Simulation summary

| Crystal | Space group | Case | Method | Remark | Result |
|---|---|---|---|---|---|
| K2CdGeSe4 | I-42m | - | GGA-PBEsol | - | computed direct gap Eg,dir 1.747 eV |
| InSb3S6 | Cmc21 | 2D slab, 2-layer stack | r2SCAN+D3(BJ) | doubtful: two programs disagree under rVV10 | hole conductivity effective mass (directional harmonic mean) 0.962 mₑ |
| W4Pt5Cu | P4/mmm | - | MACE-MPA-0 (machine-learned potential) | - | formation energy per atom -0.2 eV per atom |
| YMnC2 | P63/mmc | P_{C}, substituted fraction x = 1/16 | SCAN+rVV10 | doubtful | net spin magnetisation per cell 20.5 μ_B |
| La3BiIn4O12 | Pm | - | HSE | - | mean separation ⟨d⟩ between bismuth and its 8 closest neighbors 2.658 angstrom; mean separation ⟨d⟩ between lanthanum and its 8 closest neighbors 2.604 angstrom |
| SrMgCu2Zn2(11-20) slab | P-3m1 | film thickness 6.4 Å | r²SCAN | doubtful | DOS near EF (about ±0.2 eV) 0.644 states/eV per atom |
| LaPd2Al3 | P6/mmm | In substituting for Al, 5.56% In | BLYP | - | DOS near EF (about ±0.4 eV) 0.475 states/eV per atom |
| ZrTiAs | - | (100) film, about 8 Å thick, with Sc for the outermost Ti | GGA-PBEsol | - | vacuum work function 3.4 eV |
| ordered InTe0.375Se0.5S0.125 | P3m1 | Vac_{In}^{×} (site 3 of 8), 48-atom simulation cell | LDA | - | computed energy gap between occupied and unoccupied states 0.000 eV |
| TiZr8 | P6/mmm | - | LDA+SOC | - | DOS near EF (about ±0.4 eV) 1.165 states/eV per atom |
| HfZr2Ag(110) slab | P4/mmm | film thickness 6.7 Å | HSE12s | - | vacuum work function 3.8 eV |
| Mg2ZnN2(110) slab | I4/mmm | film thickness 8.8 Å | HSE | - | specific surface energy 0.6 J m-2 |
| CaGa3Al | I4mm | (100) surface, 13.0 Å film | r2SCAN+SOC | - | computed E_gap 0.0 eV |
| ordered In0.6Al0.4Sb | Imm2 | - | GGA-PBEsol | - | computed E_gap 0.3 eV |
| ordered Mg0.75Zn0.25Ga(100) slab | Immm | film thickness 7.5 Å | GGA-PBEsol | - | specific surface energy 0.7 J m-2 |
| Mg3Hf2(11-20) slab | R-3m | film thickness 6.3 Å | MS0 | doubtful: it includes the strain energy of another functional's geometry | specific surface energy 1.3 J m-2 |
| Ba3Hf3AsP5 | Cm | - | r²SCAN | - | DOS near EF (about ±0.4 eV) 0.151 states/eV per atom; modulus of rigidity (Hill average) 47.76 GPa; E_VRH 118.3 GPa; mixing energy relative to BaHfAs2 and BaHfP2 in the R-3m structure 1.501 meV atom⁻¹; Poisson's ratio νH in the Hill approximation 0.238; longitudinal sound velocity vl (polycrystalline) 4.611 km/s |
| Cd5HgS4Se2 | P3m1 | Bi_{Hg}, substituted fraction x = 1/4 | HSE | - | computed largest energy gap near the Fermi level 1.542 eV; computed energy gap between occupied and unoccupied states 0.000 eV |
| Be12Fe | I4/mmm | Fe_{Be}^{×} (12-fold site), 52-site supercell, μ_Be at the Be-rich limit | HSE | doubtful: it includes the strain energy of another functional's geometry | E_form -3.5 eV |
| Pd8CuIn2 | - | (100) film, about 13 Å thick (on the ordered crystal's own axes) | HSE | doubtful: this k-mesh is coarse for a metal | vacuum work function 4.3 eV |
| YGa3Al2 | P-3m1 | - | r²SCAN | - | cell volume per atom 18 Å³ per atom |
| SrAu2SnS4 | I222 | - | vdW-DF2 | - | electron effective mass 0.43 mₑ |
| ordered CaTa1.5Nb0.5Ru3 | I4mm | - | r²SCAN | - | transverse sound velocity vt of the polycrystalline aggregate 2.775 km/s; θD^el 355.9 K |
| RbPS3(110) slab | Immm | film thickness 5.4 Å | r²SCAN | - | ionization potential 5.5 eV |